Calculated properties

crystal & case & method & remark & result \\
\hline
near-interfacial H_i defect in an a-Al$_2$O$_3$/a-In$_3$GaZn$_2$O$_8$ stack & 3.6 Å into the amorphous In3GaZn2O8 from interface 2, bonded to 1 O at charge +1, bonded to 1 In + 1 Zn at charge -1 & TASK & one site in one model; one charge is only metastable; the glass itself may hold the carrier; the same calculation in HSE06 missed its lab check & E$_t$ − E$_v$ (+1/-1), a-In$_3$GaZn$_2$O$_8$ 2.20 eV \\
near-interfacial O_i defect in an a-HfO$_2$/a-In$_3$GaZn$_2$O$_8$ stack & 2.8 Å into the amorphous HfO2 from interface 1, bonded to 3 Hf + 1 O at charge +2, bonded to 3 Hf at charge -2 & HSE06 & one site in one model; a metastable level; the glass itself may hold the carrier; the defect moves or rebonds away from this site; this method missed its lab check & E$_t$ − E$_v$ (0/-1), a-In$_3$GaZn$_2$O$_8$ 1.37 eV; conduction band minimum of amorphous In$_3$GaZn$_2$O$_8$ minus the (0/-1) charge transition level 0.90 eV; E$_t$ − E$_v$ (0/-1), a-HfO$_2$ 1.81 eV; conduction band minimum of amorphous HfO$_2$ minus the (0/-1) charge transition level 3.74 eV \\